Calculated properties

DD-PBE0 on HSE06 geometries gives As on Si's site next to F on O's site in α-quartz SiO2 (space group P3221) (charge -1, spin 1/2, about C1 symmetry, nucleus: O with 1 Si at 1.58 Å and 1 As at 2.04 Å, 2.04 Å from the atom with the most spin) (remark: this charge is never the stable one; the sign means little, as η is near 1) a ¹⁷O quadrupolar coupling constant CQ of 2.94 MHz.
r²SCAN on HSE06 geometries predicts that In incorporated on the Hf sublattice (In_{Hf}) in monoclinic hafnium oxide (space group P2_1/c) (charge +1, spin 1, about C1 symmetry, nucleus: O with 3 Hf at 2.10 to 2.15 Å and 1 O at 2.32 Å, 5.04 Å from the atom with the most spin) (remark: a lower, rearranged state exists) has a ¹⁷O quadrupolar coupling constant CQ of -5.06 MHz and a local spin population from Voronoi analysis of 0.329 electrons.
r²SCAN on HSE06 geometries predicts that Cu on Hf's site in HfZrO4 (space group Pc) (polar orthorhombic phase, Hf and Zr in alternate (001) planes, charge +1, spin 2, about C1 symmetry, nucleus: O with 2 Zr at 2.11 to 2.23 Å, 1 Hf at 2.21 Å and 1 Cu at 2.22 Å, 2.22 Å from the atom with the most spin) (remark: this charge is never the stable one; a lower, rearranged state exists) has a ¹⁷O quadrupolar coupling constant CQ of -1.82 MHz and a local spin population from Voronoi analysis of 0.104 electrons.
r²SCAN on HSE06 geometries gives C incorporated on the O sublattice (C_{O}) in alpha-alumina (charge 0, spin 1, about C2 symmetry, nucleus: O with 4 Al at 1.86 to 1.98 Å, 2.74 Å from the atom with the most spin, mean of 2 alike) a ¹⁷O quadrupolar coupling constant CQ of 2.14 MHz and a local spin population from Voronoi analysis of 0.041 electrons.
DD-PBE0 on HSE06 geometries predicts that Fe incorporated on the Ga sublattice (Fe_{Ga}) in monoclinic InGaZnO4 (IGZO) (space group P2/m) (Ga and Zn ordered in rows, charge +1, spin 2, about Cs symmetry, nucleus: O with 1 Fe at 1.83 Å and 2 Zn at 2.00 Å, 1.83 Å from the atom with the most spin) (remark: the sign means little, as η is near 1) has a ¹⁷O quadrupolar coupling constant CQ of -3.87 MHz.